Calculated properties

r2SCAN+rVV10 run on clean (0001) surface of cobalt, Cl atom (bonded to Al, and to 2 Co of the surface) of intact adsorbed AlMe2Cl, adsorbed at an areal density of 1.19/nm² (remark: partly dissociated, with a bond stretched by over 18%; at best metastable, as a reacted form is lower) finished: internuclear distance of the chlorine-aluminum bond = 2.38 Å, shortest Cl–Co_surf bond distance = 2.46 Å, distance from Cl to the farthest surface Co atom bonded to it = 2.63 Å, height along the surface normal, measured from the adsorbate-free slab's topmost heavy atom = 2.3 Å
r2SCAN+rVV10 run on bare monoclinic ZrO2(-111), Cl atom (bonded to Al, and to Zr of the surface) of intact adsorbed AlMe2Cl, coverage 0.75 per nm² finished: internuclear distance of the chlorine-aluminum bond = 2.30 Å, d(Cl–Zr_surf) = 2.72 Å, height along the surface normal, measured from the adsorbate-free slab's topmost heavy atom = 1.4 Å
r2SCAN+rVV10 run on HfO2 (amorphous, 6.7 surface OH per nm²), Cl atom (bonded to Al, and to Hf of the surface) of intact adsorbed AlMeCl2, adsorbed at an areal density of 0.84/nm² (remark: one small patch, and a learned potential made the glass; partly dissociated, with a bond stretched by over 18%) finished: internuclear distance of the chlorine-aluminum bond = 2.59 Å, d(Cl–Hf_surf) = 2.68 Å, height along the surface normal, measured from the adsorbate-free slab's topmost heavy atom = -0.7 Å
r2SCAN+rVV10 run on pristine anatase TiO2(101), Cl atom (bonded to Al, and to Ti of the surface) of intact adsorbed AlMe2Cl, adsorbed at an areal density of 0.86/nm² finished: internuclear distance of the chlorine-aluminum bond = 2.28 Å, d(Cl–Ti_surf) = 2.57 Å, height along the surface normal, measured from the adsorbate-free slab's topmost heavy atom = 1.6 Å